DFT results

Within PBE, a sheet of Hf3TeSe2S3 is found to have an ionization energy of 5.50 eV.